With r2SCAN on r2SCAN+rVV10 geometries, we obtain for a surface O atom (bonded to H and Si, and to B of the adsorbate; 0.3 Å below the adsorbate-free surface's top heavy atom) beside intact adsorbed BCl3 on dried amorphous SiO2 surface with strained, exposed Si and a free OH density of 1.4 nm⁻² (0.69 nm⁻² coverage) (remark: one small patch, and a learned potential made the glass; the surface is metastable, as it has a lower form; at best metastable, as a reacted form is lower) an initial-state Bader charge of O (no core hole) of -1.52 e and a Bader charge of O with the core hole (hole charge included) of -0.95 e.